Simulation summary

| crystal | space group | case | functional | substitution energy [eV] |
|---|---|---|---|---|
| HfCuInSe3 | Cmcm | Cd substituting for In, 1/6 substitution | PBEsol | 0.6 |